First-principles data

1. a-SiO$_{2}$ with an OH site density of 4.1 sites/nm², reaction O-H* + HfCp2Cl2 → O-Hf(C5H5)2Cl* + HCl (HfCp2Cl2 = dichlorobis(cyclopentadienyl)hafnium) at a full inhibitor layer of acetic acid (bound by AcOH + OH* → C2H3O2* + H2O; 3.4 per nm²), in-plane cell area 1.45 nm², pressure of the gas 10 Pa: transition-state theory on optB88-vdW//r²SCAN+rVV10 (remark: not checked against measurements; a spectator ligand has slipped on or left its metal; an unconfirmed saddle; one patch of a glass that a learned potential made; the slab has a lower form; with estimated vibrations) log10 of the rate constant from the adsorbed state in s⁻¹ at 250 °C -14.5
2. a-Al$_{2}$O$_{3}$ with an OH site density of 7.2 sites/nm², reaction [C3H7O]* + MoO2Cl2 → Cl* + [C3H7O]MoO2Cl at a full inhibitor layer of isopropanol (bound by iPrOH + OH* → C3H7O* + H2O; 3.6 per nm²), in-plane cell area 1.11 nm², pressure of the gas 10 Pa: transition-state theory on HSE06-D3(BJ)//r²SCAN+rVV10 (remark: not checked against measurements; from a constrained structure, not a true saddle; one patch of a glass that a learned potential made; the constraint may raise the top; the slab has a lower form; the true top may be higher; with estimated vibrations) log10 of the rate constant from the adsorbed state in s⁻¹ at 400 °C 8.7
3. clean W(110) surface, reaction Ru(tmm)(CO)3 → Ru(tmm)(CO)2* + CO* (Ru(tmm)(CO)3 = tricarbonyl(trimethylenemethane)ruthenium) at a full inhibitor layer of pyridine (bound by pyridine → C5H4N* + ½ H2; 4.7 per nm²), in-plane cell area 1.48 nm², pressure of the gas 10 Pa: transition-state theory on optB88-vdW//r²SCAN+rVV10 (remark: not checked against measurements; a higher saddle may lie on the way; an unconfirmed saddle; the inhibitors move aside, over an unknown barrier; with estimated vibrations) log10 of the rate constant from the adsorbed state in s⁻¹ at 250 °C -13.0
4. amorphous HfO2 with 6.7 OH per nm², reaction HfCl4 → HfCl3* + Cl* at a full inhibitor layer of butylphosphonic acid (bound by BuPO3H2 + OH* → PC4H10O3* + H2O; 3.3 per nm²), 1.19 nm² cell, gas at 10 Pa: transition-state theory on optB88-vdW//r²SCAN+rVV10 (remark: not checked against measurements; a lower path may exist; from a constrained structure, not a true saddle; one patch of a glass that a learned potential made; the top may be a constrained point on the way into the layer; with estimated vibrations) log10 of the rate constant from the adsorbed state in s⁻¹ at 250 °C 4.2
5. amorphous Si3N4 with 4.3 NH2 and 4.3 NH per nm², carrying the product of Ru(tmm)(CO)3 → Ru(tmm)(CO)2* + CO, reaction Ru(tmm)(CO)2* + H2 → RuH(CO)2(tmm·H)* (and then RuC6H8O2 leaves to the gas), in-plane cell area 1.16 nm², pressure of the gas 10 Pa: transition-state theory on ωB97M-V//r²SCAN+rVV10 (remark: not checked against measurements; its edge-sharing tetrahedra may be unusually reactive; one patch of a glass that a learned potential made; the slab has a lower form) log10 of the rate constant from the adsorbed state in s⁻¹ at 250 °C 1.9